DFT results

Calculations on BaSr4Mg5 [P4/mmm] with r²SCAN yield an imaginary part of the dielectric constant due to interband transitions at 3 eV of 4.8 and an imaginary part of the dielectric constant due to interband transitions at 5 eV of 1.6.